Simulation summary

BaB2SiSe6 [P1], neutral Se vacancy (site 4 of 6), 30-atom cell, from the pure elements by PET-OMat-S+D3(BJ) (machine-learned potential) -> defect formation energy 2.17 eV
Ga5AlN3Sb3 [Cm, monoclinic], O_i⁰ center, 36-atom cell, from the pure elements by LAK (remark: doubtful: it includes the strain energy of another functional's geometry) -> defect formation energy -2.78 eV
V3PdCu [I4mm, tetragonal], Cu_Pd⁰ center, 25-atom cell, from the pure elements by WC (remark: doubtful: it includes the strain energy of another functional's geometry) -> defect formation energy 0.72 eV
Hf5TiC6 [P-3m1], neutral B interstitial, 36-atom cell, from the pure elements by PET-OMat-S (machine-learned potential) -> defect formation energy 0.98 eV
Ti3PtC2 [P63/mmc, hexagonal], V_Ti⁰ center (6-fold site), 48-atom cell, from the pure elements by PBEsol -> defect formation energy 7.59 eV
Sr2Cu4GeP3 [P-4m2, tetragonal], Ge_i⁰ center, 40-atom cell, from the pure elements by r²SCAN+SOC (remark: doubtful: it includes the strain energy of another functional's geometry) -> defect formation energy 3.47 eV
Hf3ZrCo4 [R-3m, rhombohedral], Co_Hf⁰ center (site 2 of 2), 32-atom cell, from the pure elements by MACE-MPA-0 (machine-learned potential) -> defect formation energy 1.12 eV
Mg3Y3PdCuAl [P3, trigonal], Al_Y⁰ center, 27-atom cell, from the pure elements by HSE06 (remark: doubtful: it includes the strain energy of another functional's geometry) -> defect formation energy 1.00 eV
Cd2In2O5 [R3m, rhombohedral], Cd_i⁰ center, 36-atom cell, from the pure elements by LDA (remark: doubtful: it includes the strain energy of another functional's geometry) -> defect formation energy 1.53 eV
MgLa2Rh4Si3 [P-4m2], neutral La interstitial, 30-atom cell, from the pure elements by HSE06 (remark: doubtful: it includes the strain energy of another functional's geometry) -> defect formation energy 3.37 eV
Sc6RuBi2 [P-62m], neutral H interstitial, 27-atom cell, from the pure elements by HSE06 (remark: doubtful: it includes the strain energy of another functional's geometry) -> defect formation energy -0.97 eV
In3AlAs4 [R3m, rhombohedral], As_i⁰ center, 48-atom cell, from the pure elements by TM (remark: doubtful: it includes the strain energy of another functional's geometry) -> defect formation energy 1.83 eV
Sc4Ir3Ag [P4/mmm, tetragonal], V_Ag⁰ center, 32-atom cell, from the pure elements by PBEsol -> defect formation energy 1.20 eV
CuAl4 [I4/mmm, tetragonal], O_i⁰ center, 25-atom cell, Al-rich by r2SCAN -> defect formation energy -3.58 eV
Ga5Al7 [C2/m], neutral Ga vacancy (next to 10 Al and 2 Ga), 36-atom cell, Al-rich by PBEsol (remark: doubtful) -> defect formation energy 0.50 eV
PtPd12Sn3 [P4/mmm, tetragonal], V_Pd⁰ center (site 3 of 5), 32-atom cell, from the pure elements by HSE06 (remark: doubtful: it includes the strain energy of another functional's geometry) -> defect formation energy 1.17 eV
LiTiIrSi [F-43m, cubic], V_Si⁰ center, 64-atom cell, from the pure elements by vdW-DF2 (remark: doubtful: it includes the strain energy of another functional's geometry) -> defect formation energy 3.13 eV
Mo4Ge3Si5 [P4mm, tetragonal], V_Si⁰ center (site 2 of 5), 48-atom cell, from the pure elements by r2SCAN -> defect formation energy 2.17 eV
FeCo2S4 [I41/amd], neutral S vacancy, 28-atom cell, from the pure elements by rMS-RPBEl (remark: doubtful: it includes the strain energy of another functional's geometry) -> defect formation energy 0.45 eV
Cd2Zn6S5Se3 [P3m1, trigonal], V_S⁰ center (site 5 of 5), 48-atom cell, from the pure elements by HSE06 -> defect formation energy 3.87 eV
Hf2S3Se [Pm, monoclinic], Hf_i⁰ center, 24-atom cell, from the pure elements by r²SCAN+D3(BJ) -> defect formation energy -0.89 eV
Mg3Cd3S5Se [Pm], neutral Cd-on-Mg antisite (site 2 of 3), 24-atom cell, from the pure elements by PBEsol -> defect formation energy 1.54 eV
Mg4SnSiO8 [C2/m, monoclinic], Si_i⁰ center, 28-atom cell, from the pure elements by HSE06 -> defect formation energy 4.54 eV
Fe5Co6Si [Immm, orthorhombic], V_Fe⁰ center (site 2 of 3), 24-atom cell, from the pure elements by r²SCAN+rVV10 -> defect formation energy 2.53 eV
ZrBrCl, V_Cl⁰ center in a sheet, 36-atom cell, from the pure elements by PET-OMat-S+D3(BJ) (machine-learned potential) -> defect formation energy 4.31 eV
Ba8SrPt4 [P-1, triclinic], Ba_i⁰ center, 26-atom cell, from the pure elements by AM05 (remark: doubtful: it includes the strain energy of another functional's geometry) -> defect formation energy 0.13 eV
ReOCl4 [I4, tetragonal], V_O⁰ center, 30-atom cell, from the pure elements by r2SCAN (remark: doubtful: it includes the strain energy of another functional's geometry) -> defect formation energy 2.63 eV
Zr3Fe2Rh [P4/mmm, tetragonal], V_Zr⁰ center (next to 8 Fe and 6 Zr), 24-atom cell, from the pure elements by PET-OMat-S (machine-learned potential) -> defect formation energy 3.33 eV
Ca3Mg7In4 [P-1, triclinic], Ca_Mg⁰ center (next to 2 Ca, 3 In and 5 Mg), 28-atom cell, from the pure elements by HSE06 (remark: doubtful: it includes the strain energy of another functional's geometry) -> defect formation energy 0.36 eV
MnAgZn [P4/nmm, tetragonal], C_i⁰ center, 24-atom cell, from the pure elements by PET-OMat-S (machine-learned potential) -> defect formation energy 0.95 eV
Fe4PdNi5 [Pmmm, orthorhombic], V_Fe⁰ center (next to 3 Fe, 8 Ni and 1 Pd), 40-atom cell, from the pure elements by PET-OMat-S (machine-learned potential) -> defect formation energy 1.70 eV
CdZn5SeTe5 [P3m1], neutral Cd vacancy, 48-atom cell, from the pure elements by r2SCAN -> defect formation energy 3.08 eV